First-principles data

orthorhombic Y2Ir [Pbcm] by r2SCAN, from the Fermi surface → mean intraband plasma frequency 2.52 eV
orthorhombic Na2PdTe2 [Cmc21] by HSE06 → calculated energy band gap 1.09 eV